First-principles data

## NbCuSe2 (Pbca)
hybrid DFT (HSE06) results
theoretical energy gap: 0.3 eV

## LuPtPb (F-43m)
DFT (r2SCAN) results
theoretical energy gap: 0.0 eV